DFT results

Task: estimate the rSCAN result for TiHfCN (space group R3m, #160) (uniaxial [11-20] strain of -1%).
Answer: electronic DOS in a window of about ±0.2 eV centered on the Fermi energy 0.297 states/eV per atom and ⟨v_F⟩ 6.742 10⁵ m/s

Task: estimate the GGA-PBEsol result for GdMg2 (space group Fd-3m, #227).
Answer: net magnetization 0.00 μ_B/atom